First-principles data

[DFT-r2SCAN] GaAl₇N₈ in #8, Ce atom occupying a Ga lattice site (CeGa), an ordered alloy: distance from the Ce atom to its nearest neighbour, N (charge +1) = 2.17 Å, displacement of the Ce atom from the lattice site (charge +1) = 0.05 Å, distance from the Ce atom to its nearest neighbour, N (charge 0) = 2.22 Å, displacement of the Ce atom from the lattice site (charge 0) = 0.02 Å